Simulation summary

Task: estimate the DFT-r2SCAN result for monoclinic NiSi2 (nickel disilicide) (space group C2/m, monoclinic).
Answer: electronic density of states near the Fermi level (within about 0.2 eV) 0.277 states/eV per atom

Q: What does DFT-PBEsol give for orthorhombic Y2NiZn3 (space group Pmm2, orthorhombic) (at the lattice parameters of La2NiZn3)?
A: The electronic density of states near the Fermi level (within about 0.2 eV) is 0.815 states/eV per atom.

Q: What does DFT-PBEsol give for tetragonal YbIrIn5 (space group P4/mmm, tetragonal)?
A: The electronic density of states near the Fermi level (within about 0.2 eV) is 0.360 states/eV per atom.

Task: estimate the DFT-r2SCAN result for NiAgGa4 (space group P4/mmm) (-3% uniaxial strain along [001]).
Answer: electronic density of states near the Fermi level (within about 0.2 eV) 0.318 states/eV per atom and axial stress under uniaxial loading (tensile positive) -1.481 GPa

Q: What does DFT-HSE06 give for MnAu3In (space group P21/m)?
A: The electronic density of states near the Fermi level (within about 0.2 eV) is 0.251 states/eV per atom, the spin polarization near E_F is -11.55 % and the highest spin moment of any atom is 4.541 Bohr magnetons.

Q: What does DFT-HSE06 give for alpha-molybdenum diboride (space group P6/mmm, hexagonal) (-1.5% biaxial strain parallel to (11-20))?
A: The electronic density of states near the Fermi level (within about 0.2 eV) is 0.384 states/eV per atom, the mean Fermi speed is 7.998 10⁵ m/s, the strain energy per atom is 8.417 meV atom⁻¹ and the ⟨σ_∥⟩ (tension positive) is -10.66 GPa.

Q: What does MS1 give for trigonal HfV3Mg2C2 (space group P3m1, trigonal) (at the lattice parameters of HfV3Pb2C2)?
A: The electronic density of states near the Fermi level (within about 0.2 eV) is 0.616 states/eV per atom.

Q: What does SOGGA give for La3Ga4 (space group Immm)?
A: The electronic density of states near the Fermi level (within about 0.2 eV) is 0.784 states/eV per atom.

Q: What does DFT-PBEsol give for rhombohedral Nb2Co3Cu (space group R-3m, rhombohedral) (-2% biaxial strain parallel to (10-10))?
A: The electronic density of states near the Fermi level (within about 0.2 eV) is 1.279 states/eV per atom, the strain energy per atom is 14.28 meV atom⁻¹ and the ⟨σ_∥⟩ (tension positive) is -9.485 GPa.

Task: estimate the DFT-HSE06 result for RuPt (space group P4/mmm) (+1.12% shear strain between [001] and [100]).
Answer: electronic density of states near the Fermi level (within about 0.2 eV) 0.895 states/eV per atom, mean Fermi speed 7.432 10⁵ m/s, strain energy per atom 1.230 meV atom⁻¹ and shear stress 2.494 GPa

Q: What does DFT-HSE06 give for Sr5La (space group P4/mmm)?
A: The electronic density of states near the Fermi level (within about 0.2 eV) is 1.042 states/eV per atom.

Task: estimate the DFT-PBEsol result for tetragonal InPd6Te (space group P4/mmm, tetragonal) (+2% strain along [110], no Poisson relaxation).
Answer: electronic density of states near the Fermi level (within about 0.2 eV) 0.540 states/eV per atom, strain energy per atom 4.191 meV atom⁻¹ and axial stress under uniaxial loading (tensile positive) 4.355 GPa